Simulation summary

elementary step Si3H8* + * → SiH3SiH2* + SiH3* on Si-terminated TiSi2(111) in the C54 phase by RPBE//rev-vdW-DF2 (remark: an earlier saddle may be higher; it probably has a faster way to split; the reactant is unbound in this method, so this means little) => activation barrier from the adsorbed reactant 0.31 eV
Ruddlesden–Popper (RP) compound Ba2HfO4, pseudomorphic (001) layer, in-plane strain εxx = εyy = -2%, I4/mmm, indexed on the ideal RP cell with b ≥ a by DFT (PBEsol) (remark: not checked against measurements) => lattice constant a 4.066 Å, lattice constant b 4.066 Å, lattice constant c 13.525 Å, volume per formula unit 111.80 Å³, mean bond angle at the anions that join octahedra 180.0 degrees
amorphous phase of ZrO2, reaction Zr-O + H2O → Zr-OH + H-O of one molecule with one Zr-O bond, scissile bond of 1.96 Å chosen to give a low-energy product, attacked Zr center 6-fold coordinated by O, departing O 2-fold by Zr with a bond angle of 146° by PBE0-D3(BJ) on r²SCAN+rVV10 geometries (remark: a learned potential made the glass) => computed gap of the cell at Γ (before the molecule comes) 6.01 eV, computed gap of the cell at Γ (with the molecule beside it, before it reacts) 5.96 eV
the reaction Ru(tmm)* + O* → Ru* + CH2C(CH2)CH2O* on Ru(0001), tmm: trimethylenemethane by harmonic transition-state theory on r²SCAN+rVV10//rev-vdW-DF2 (remark: the same calculation in rev-vdW-DF2 missed its lab check on barriers; the saddle is only one stage's, and another may be higher; a much lower path may exist; DFT didn't follow the whole path) => log10 of the forward rate constant in s⁻¹ (200 °C, per site at unit coverages) -12.6, log10 of the forward rate constant in s⁻¹ (300 °C, per site at unit coverages) -8.1, log10 of the forward rate constant in s⁻¹ (400 °C, per site at unit coverages) -4.9, log10 of the backward rate constant in s⁻¹ (300 °C, per site at unit coverages) 1.6
gas-phase electron-impact dissociative ionization e + Mo(CO)5(N2) → Mo(CO)5⁺ + N2 + 2e by PBE0-D3(BJ)//ωB97X-D3(BJ) (remark: not checked against measurements) => thermochemical threshold energy at 0 K 9.18 eV
cation-codoped polar orthorhombic HfO2 containing Y (3.12% of cation sites) and Ta (3.12% of cation sites), at zero stress, single quasirandom Hf30YTaO64 supercell without domain walls, tensor axes: 1 long axis, 3 along P (P = 0 in fluorite) by DFT (LDA) (remark: not checked against measurements) => elastic constant C44 95 GPa, elastic constant C55 100 GPa, elastic constant C66 142 GPa
low-k organosilicate glass (SiCOH) with a 1:3 CH3:Si ratio (Si30C10O55H30 supercell), one HF molecule, diffusion bottleneck in a single cell, Si10O10 ring, centred 2.62 Å from the closest atom of the pristine glass, closest contact H···H at 2.14 Å by r²SCAN+rVV10 (remark: the glass is a bond-switching model) => length of the hop over the barrier 1.9 Å, largest net move of an atom of the glass in the hop over the barrier 0.6 Å, barrier of that single hop from its shallower side (at coarser settings) 0.13 eV, barrier of that single hop from its deeper side (at coarser settings) 0.15 eV
clean Si(100)-p(2×2) surface with asymmetric dimers, C atom (bonded to 2 H and 2 C; 2.9 Å above the adsorbate-free surface's top heavy atom) of intact adsorbed BuSH, at a coverage of 0.85/nm² by HSE06 ΔSCF on r²SCAN+rVV10 geometries (remark: its lab check passed, but had no case like this) => core-level C 1s binding energy (from the vacuum level of the adsorbate-free surface, calibrated to one measured line) 290.17 eV
Sn(NMe2)4 adsorbed on dried amorphous SiO2, with strained, exposed Si and 1.4 free OH per nm², molecularly adsorbed at 0.69 per nm² by RPBE-D3//r²SCAN+rVV10 (remark: the same calculation in r2SCAN+rVV10 missed its lab check; one small patch, and a learned potential made the glass; the surface is metastable, as it has a lower form) => adsorption energy (negative if bound) -2.89 eV
GaN (gallium nitride), N self-interstitial adjacent to an Al dopant on a Ga site (N_{i}–Al_{Ga}), charge +2, spin 1/2, about C1 symmetry, nucleus: Al with 4 N at 1.84 to 1.91 Å, part of the defect, 1.91 Å from the atom with the most spin by hybrid DFT (HSE06) (remark: the isotropic part lacks core polarization) => isotropic ²⁷Al hyperfine coupling a 6.18 MHz, axial ²⁷Al hyperfine coupling b (A∥ = a + 2b) 3.17 MHz
one Co atom on a free-standing 1H-MoTe2 monolayer with a top-bottom Te vacancy pair at the closest possible separation by RPBE on r²SCAN+rVV10 geometries (remark: the same calculation in r2SCAN+rVV10 missed its lab check) => binding energy (at its deepest site, against the free atom, positive if bound) 2.83 eV, energy relative to the free atom (at the transition state for passing through) -2.59 eV, energy relative to an adatom on the pristine sheet (at its deepest site) -1.20 eV, energy relative to an adatom on the pristine sheet (at the transition state for passing through) -0.96 eV
Ga-Zn-O in the amorphous phase (Ga:Zn at. ratio 1:1), Ga atom (bonded to 4 O at 1.80 to 1.90 Å), pristine, quenched model 2 by DFT (r2SCAN) (remark: such values missed their lab check; a learned potential made the glass) => quadrupole coupling C_Q of ⁷¹Ga 14.5 MHz, field-gradient asymmetry η 0.65